DFT results

Q: What does r2SCAN give for an O atom (bonded to 1 In and 2 Ga; to 1 In, 2 Ga and 1 Zn without the defect; 2.51 Å from the defect) at an O vacancy (charge +2; the missing O was bonded to 2 In and 1 Ga; nearest metals In at 2.3 Å, Ga at 2.9 Å, In at 3.0 Å, Ga at 3.7 Å and Ga at 3.8 Å) in amorphous-phase InGaZnO4 (remark: such values missed their lab check; a learned potential made the glass)?
A: The C_Q (e²qQ/h) of ¹⁷O is 5.42 MHz and the electric-field-gradient (EFG) asymmetry η is 0.50.